{"compound": "AgCuZn2", "space_group": "R-3m", "system": "(11-20) surface, 6.9 Å film", "method": "r²SCAN", "remark": "doubtful: it includes the strain energy of another functional's geometry", "surface formation energy [J/m^2]": 1.18}
{"compound": "LaZnAl", "space_group": "Pnma", "system": "(001) surface, 11.2 Å film", "method": "r2SCAN+SOC", "remark": "doubtful: it includes the strain energy of another functional's geometry", "surface formation energy [J/m^2]": 1.41}